Simulation summary

## ClF3 adsorbed on the clean W(110) surface, coverage 0.88 per nm², reacted: split into Cl (on W) and 3 × F (on W), 3 Cl-F bonds opened
rev-vdW-DF2 results
shortest Cl-W bond length between adsorbate and surface: 2.48 angstrom